First-principles data

According to r2SCAN, the interface joining the (111) face of fcc aluminum to the (010) face of MnP-type NiSi (listed from the bottom up, matched at 4:1 surface cells, strained by up to 2.2%, each crystal's close-packed rows turned from the last one's by 14°) (remark: an idealized interface) has a Bader charge per area on the lower Al (positive = electron loss) of 10.4 e/nm² and a net areal Bader charge of the upper NiSi layer of -10.4 e/nm².